Calculated properties

| Crystal | Case | Functional | Remark | Result |
|---|---|---|---|---|
| amorphous In-Ga-Zn-O (In:Ga:Zn = 1:1:2) | O atom (bonded to 2 Ga and 1 Zn; 3.75 Å from the defect) at an O vacancy holding one H (charge -1; as H on metal; the missing O was bonded to 2 Ga and 1 Zn; nearest metals Ga at 1.6 Å, Zn at 2.0 Å, In at 3.0 Å, Zn at 3.2 Å and Zn at 3.4 Å) | LAK on r2SCAN geometries | such values missed their lab check; a learned potential made the glass; it may ionize in a larger cell; metals trap two of the electrons, and in HSE06 such forms are almost never as stable as charge +1; includes a lasting rearrangement of the glass; the sign means little, as η is near 1 | quadrupole coupling C_Q of ¹⁷O 4.89 MHz |
| amorphous InGaZnO4 (a-InGaZnO4) | O atom (bonded to 2 In and 2 Ga; 3.97 Å from the defect) at an O vacancy (charge +2; the missing O was bonded to 2 In and 1 Zn; nearest metals Zn at 2.1 Å, In at 2.2 Å, In at 2.4 Å, Ga at 3.1 Å and Ga at 3.4 Å) | r²SCAN | such values missed their lab check; a learned potential made the glass | quadrupole coupling C_Q of ¹⁷O -3.34 MHz; field-gradient asymmetry η 0.45 |
| amorphous ternary oxide containing indium and zinc in a mole ratio of 1 to 1 | O atom (bonded to 3 In and 1 Zn; 3.06 Å from the defect) at an O vacancy (charge 0; the missing O was bonded to 2 In and 1 Zn; nearest metals In at 1.7 Å, Zn at 2.0 Å, In at 2.2 Å, In at 3.1 Å and Zn at 3.8 Å) | LAK on r2SCAN geometries | such values missed their lab check; a learned potential made the glass | quadrupole coupling C_Q of ¹⁷O 1.75 MHz |
| amorphous In-Ga-Zn-O (In:Ga:Zn = 4:1:1) | O atom (bonded to 2 In and 1 Ga; 2.72 Å from the defect) at interstitial H (charge -1; as H on metal; nearest metals In at 1.8 Å, In at 1.9 Å, Zn at 3.1 Å, In at 3.3 Å and Ga at 3.3 Å) | HSE06 on r2SCAN geometries | such values missed their lab check; a learned potential made the glass; usually not the lowest form at this charge | quadrupole coupling C_Q of ¹⁷O 3.91 MHz |
| amorphous ternary oxide containing indium and zinc in a mole ratio of 5 to 1 | O atom (bonded to 3 In and 1 Zn at 2.07 to 2.20 Å), quenched sample no. 1, free of defects | HSE06 on r2SCAN geometries | such values missed their lab check; a learned potential made the glass | quadrupole coupling C_Q of ¹⁷O 4.07 MHz |
| amorphous In-Ga-Zn-O (In:Ga:Zn = 4:2:3) | O atom (bonded to 2 In and 2 Zn; 2.53 Å from the defect) at interstitial H (charge -1; as H on metal; nearest metals In at 1.8 Å, In at 2.1 Å, Zn at 2.5 Å, Ga at 2.5 Å and Zn at 3.2 Å) | HSE06 on r2SCAN geometries | such values missed their lab check; a learned potential made the glass; usually not the lowest form at this charge | quadrupole coupling C_Q of ¹⁷O 2.88 MHz |
| amorphous ternary oxide containing indium and gallium in a mole ratio of 1 to 1 | O atom (neighbours Ga at 1.97 Å (which has 3 O), Ga at 1.98 Å (6 O), In at 2.08 Å (5 O), Ga at 2.28 Å (5 O); 2.54 Å from the defect) at an O vacancy holding two H (charge 0; as two H on metals; the missing O was bonded to 1 In and 2 Ga; nearest metals Ga at 1.9 Å, Ga at 2.0 Å, In at 2.2 Å, In at 3.5 Å and Ga at 3.7 Å) | LAK on r2SCAN geometries | such values missed their lab check; a learned potential made the glass | quadrupole coupling C_Q of ¹⁷O 3.76 MHz; field-gradient asymmetry η 0.84 |
| amorphous ternary oxide containing gallium and zinc in a mole ratio of 1 to 1 | O atom (bonded to 3 Zn; 3.37 Å from the defect) at an O vacancy (charge +2; the missing O was bonded to 1 Ga and 3 Zn; nearest metals Zn at 2.0 Å, Zn at 2.3 Å, Zn at 2.5 Å, Ga at 3.2 Å and Ga at 3.2 Å) | LAK on r2SCAN geometries | such values missed their lab check; a learned potential made the glass; includes a lasting rearrangement of the glass | quadrupole coupling C_Q of ¹⁷O 3.61 MHz |
| amorphous ternary oxide containing gallium and zinc in a mole ratio of 1 to 5 | O atom (bonded to 3 Zn; 3.45 Å from the defect) at an O vacancy (charge 0; the missing O was bonded to 4 Zn; nearest metals Zn at 1.5 Å, Zn at 1.6 Å, Zn at 2.3 Å, Zn at 2.4 Å and Zn at 3.6 Å) | LAK on r2SCAN geometries | such values missed their lab check; a learned potential made the glass | quadrupole coupling C_Q of ¹⁷O 3.05 MHz |
| amorphous ternary oxide containing indium and gallium in a mole ratio of 1 to 5 | O atom (bonded to 2 In and 1 Ga; to 2 In and 2 Ga without the defect; 3.13 Å from the defect) at an O vacancy (charge +2; the missing O was bonded to 4 Ga; nearest metals Ga at 2.2 Å, Ga at 2.2 Å, Ga at 2.5 Å, Ga at 2.7 Å and Ga at 3.5 Å) | r²SCAN | such values missed their lab check; a learned potential made the glass | quadrupole coupling C_Q of ¹⁷O 5.52 MHz; field-gradient asymmetry η 0.16 |
| amorphous In-Ga-Zn-O (In:Ga:Zn = 1:2:1) | O atom (bonded to 1 In and 3 Ga; to 2 In and 2 Ga without the defect; 2.14 Å from the defect) at an O vacancy (charge +2; the missing O was bonded to 1 In and 2 Ga; nearest metals In at 1.8 Å, Ga at 1.9 Å, Ga at 2.2 Å, Ga at 3.5 Å and Zn at 3.7 Å) | LAK on r2SCAN geometries | such values missed their lab check; a learned potential made the glass; includes a lasting rearrangement of the glass | quadrupole coupling C_Q of ¹⁷O 2.85 MHz |
| amorphous In-Ga-Zn oxide (In:Ga:Zn = 5:1:6) | O atom (neighbours Zn at 1.95 Å (which has 4 O), Zn at 1.97 Å (4 O), Zn at 1.99 Å (4 O), Ga at 2.10 Å (4 O); 2.45 Å from the defect) at interstitial H (charge -1; as H on metal; nearest metals Ga at 1.6 Å, Ga at 2.4 Å, Zn at 2.4 Å, Zn at 2.9 Å and In at 3.2 Å) | r²SCAN | such values missed their lab check; a learned potential made the glass; usually not the lowest form at this charge | quadrupole coupling C_Q of ¹⁷O 1.14 MHz; field-gradient asymmetry η 0.73 |
| amorphous In-Ga-Zn-O (In:Ga:Zn = 2:2:1) | O atom (bonded to 1 In and 2 Ga at 1.82 to 2.12 Å), quenched sample no. 5, free of defects | LAK on r2SCAN geometries | such values missed their lab check; a learned potential made the glass | quadrupole coupling C_Q of ¹⁷O 4.14 MHz |
| amorphous In-Ga-Zn oxide (In:Ga:Zn = 3:1:1) | O atom (bonded to 2 Ga and 1 Zn; 3.53 Å from the defect) at an O vacancy (charge +2; the missing O was bonded to 2 In and 2 Zn; nearest metals Zn at 2.2 Å, Zn at 2.7 Å, In at 2.9 Å, Ga at 3.1 Å and Ga at 3.1 Å) | r²SCAN | such values missed their lab check; a learned potential made the glass | quadrupole coupling C_Q of ¹⁷O 4.87 MHz; field-gradient asymmetry η 0.28 |
| amorphous In-Ga-Zn-O (In:Ga:Zn = 1:3:2) | O atom (bonded to 1 In, 1 Ga and 2 Zn; 2.70 Å from the defect) at interstitial H (charge -1; as H on metal; nearest metals Zn at 1.9 Å, In at 1.9 Å, Ga at 2.6 Å, In at 2.8 Å and Zn at 2.8 Å) | HSE06 on r2SCAN geometries | such values missed their lab check; a learned potential made the glass; usually not the lowest form at this charge; includes a lasting rearrangement of the glass | quadrupole coupling C_Q of ¹⁷O 1.30 MHz |
| amorphous ternary oxide containing indium and zinc in a mole ratio of 1 to 2 | O atom (bonded to 1 In and 3 Zn; 2.64 Å from the defect) (the lower in coupling of 2 such) at an O vacancy holding one H (charge -1; as H on metal; the missing O was bonded to 2 In and 2 Zn; nearest metals Zn at 1.9 Å, Zn at 2.0 Å, In at 2.2 Å, In at 2.4 Å and Zn at 3.3 Å) | HSE06 on r2SCAN geometries | such values missed their lab check; a learned potential made the glass; it may ionize in a larger cell; metals trap two of the electrons, and in HSE06 such forms are almost never as stable as charge +1 | quadrupole coupling C_Q of ¹⁷O 2.51 MHz |